Computed values

Ti-for-Ga substitution at the (21-30) 180° domain wall of wurtzite-structure GaN, stepped IDB* (a kink each 2½ cells), propagating through movement of those kinks, net defect charge +1, one defect in each 87 Å² of wall by PBEsol on r2SCAN+rVV10 geometries (remark: not checked against measurements; uncorrected for its images' field, which can attract the wall) -> energy barrier for the domain wall to step through the defect in the easier direction 0.848 eV, migration barrier for the domain-wall step through the defect, harder direction 0.851 eV, overall activation energy for the domain wall to cross the defect, easier direction 1.287 eV, overall activation energy for the domain wall to cross the defect, harder direction 1.287 eV